Calculated properties

α-cristobalite SiO₂(101) surface with 4.9 single silanol groups per nm², band of the Si-O stretch of OH bonded to Si (one mode per cell) at the reacting site after the step O-HfCl3* + MeOH → O-HfCl2(OMe)* + HCl (earlier: HfCl4 binds at O-H and loses Cl as HCl), lateral cell size 1.6 nm² by PBEsol (remark: the product may have lower forms) => ⟨d⟩ of the stretching bonds 1.623 angstrom